DFT results

## HfNiTi₂Si₄ [P4/mmm]
DFT (PBEsol) results
calculated VBM–CBM gap: 0.0 eV

## AlTlS2 [P63/mmc]
B3LYP results
calculated VBM–CBM gap: 1.0 eV